First-principles data

Task: estimate the r²SCAN+rVV10 result for AgCu16Mg8Ge7Te32 (I-42m).
Answer: formation energy -0.29 eV per atom

Q: What does r²SCAN+rVV10 give for SmGa2 (P6/mmm)?
A: The ρ_calc is 7.49 g/cm³, the formation energy ΔE_cp relative to the most competing phases is -69 meV atom⁻¹ and the density of states at the Fermi level is 0.38 per eV per atom.

Q: What does r²SCAN+rVV10 give for the (001) surface of Cu2SnSe2S (Cmc21)?
A: The surface energy is 0.43 J/m².

Q: What does the study of a defect in HSE06 (with r²SCAN's lattice and size correction) give for silicon at the zinc position in ZnBe2Se3 (Cc)?
A: The E_C − E_D (HSE06) is 1.56 eV, the HSE06 defect acceptor level above the VBM is 3.07 eV and the HSE06 energy separation between the deepest defect level and the nearest band edge is 1.76 eV.

Q: What does r2SCAN give for PrNiSi2 (Cmcm)?
A: The formation energy is -0.83 eV per atom.

Task: estimate the HSE06 result for Cu2ZnSiSeS3 (Cm).
Answer: calculated band gap 2.28 eV

Q: What does DD-r²SCANH with spin-orbit coupling give for Ag2HgSiTe3S (Cm)?
A: The excess of the smallest direct bandgap over the fundamental bandgap at the DD-r2SCANH level is 0.00 eV.

Q: What does rev-vdW-DF2 give for dry ice (CO2)?
A: The magnetic moment is 0.00 Bohr magnetons per atom.

Task: estimate the the study of a defect (r²SCAN, against HSE06's band edges) result for a bromine interstitial defect in Sr2Ga2O5 (Pbca).
Answer: defect formation energy (DFE) with E_F at the center of the band gap, under defect-favoring growth conditions 4.28 eV and interstitial E_f at E_F = E_g/2 (elemental chemical potential) 2.90 eV

Task: estimate the r2SCAN result for Pd6CuZn2 (P4_2/mnm).
Answer: formation energy -0.35 eV per atom

Q: What does r2SCAN give for the (100) surface of Ba3Er2O5Cl2 (I4/mmm) (atoms: as cut) (remark: 4f levels left out)?
A: The semilocal ionization energy is 4.42 eV and the electron affinity χ from a semilocal functional is 0.19 eV.

Task: estimate the r²SCAN+U result for Ba2ScMoO6 (I4/mmm).
Answer: shear modulus G 89 GPa and Young's modulus of elasticity 226 GPa